rev-vdW-DF2//r2SCAN+rVV10 gives the etch step (*O)3SiF + SF4(g) → (*O)2SiF2 + *OSF3 (SF4 breaking the Si-O back bond) on amorphous SiO2 surface with a coverage of 4.1 OH/nm² (at the Si that starts bonded to F at 1.58, O at 1.60, O at 1.61 and O at 1.63 Å, whose 1.60 Å bond breaks, 1.45 nm² cell) (remark: r2SCAN+rVV10 missed its lab check on barriers; one patch of a glass that a learned potential made; one site of one small amorphous model; the reference surface relaxed to a lower form; the surface is metastable, as it has a lower form) an energy barrier from the adsorbed reactants to the transition state of 0.92 eV, a ΔE_TS vs. isolated reactants of 0.44 eV, an E_a,rev of 0.17 eV and an overall reaction barrier, taken as the greatest climb from any state to one after it of 0.92 eV.
rev-vdW-DF2//r2SCAN+rVV10 predicts that the reaction SiHCl* → Si* + HCl(g) (elimination from an adsorbed fragment; the group's Cl leaves with one of its own H atoms) bridging neighbouring atoms of two dimers in one row (Si and Si) on (001)-(2×1) surface of Si, clean away from the reaction site (2.36 nm² cell) (remark: not checked against measurements; a state with two lone dangling bonds may have a lower, spin-polarized form; the products lie above the transition state; the saddle covers only part of the step) has an activation energy barrier (E_a) of 0.89 eV and an overall energy barrier including desorption (largest rise from any state to a later one) of 2.04 eV.